Simulation summary

Q: What does HSE06 give for Zn_Ag (site 2 of 2) in Mg4Ag3Ga (P4/mmm) (sublattice concentration 1/12) (remark: doubtful)?
A: The DOS within ~0.4 eV of E_F is 0.295 states/eV per atom.